First-principles data

SrZn (space group Cmcm) by r2SCAN meta-GGA (remark: the magnetic order is undecided) -> total magnetic moment per atom 0.1 Bohr magnetons per atom